formula & case & functional & remark & result \\
\hline
a-SiCN:H (21 at.% H, Si46N32C26H28) & reaction Si-H + HF → Si-F + H2 of one molecule with one Si-H bond, at one 1.47 Å bond picked for a low transition state, with the attacked Si bonded to 1 H, 2 N and 1 C, and the leaving H to 1 Si & PBE0-D3(BJ) on r2SCAN+rVV10 geometries & the glass is a bond-switching model; this glass's gap and easiest reactions may be those of defects & calculated Eg (Γ point, unreacted cell without the molecule) 4.65 eV; calculated Eg(Γ) of the cell in the reactant complex 4.71 eV; calculated Γ-point band gap of the product supercell 4.70 eV \\
organosilicate glass (SiCOH) with two methyl groups to three Si (modelled as Si27C18O45H54) & reaction Si-CH3 + NH3 → Si-NH2 + CH4 of one molecule with one Si-CH3 bond, at one 1.84 Å bond picked as typical, with the attacked Si bonded to 3 O and 1 C, and the leaving C to 3 H and 1 Si at angles of 109°, 110° and 113° to the bond & r2SCAN+rVV10 & the glass is a bond-switching model & calculated Eg (Γ point, unreacted cell without the molecule) 6.12 eV; calculated Eg(Γ) of the cell in the reactant complex 5.16 eV; calculated electronic gap of the cell at k = 0 in the transition state (TS) 4.92 eV; calculated Γ-point band gap of the product supercell 5.27 eV \\